Computed values

Ti2PtS4Se2 (space group C2/m, No. 12)
functional: DFT-r2SCAN
hole effective mass mh* harmonically averaged over directions: 0.433 m₀